First-principles data

When Al₅GaP₃As₃ (P3m1) is calculated with PBEsol, the transverse speed of sound in a polycrystal is 3.594 km/s and the elastic Debye temperature is 427.6 K.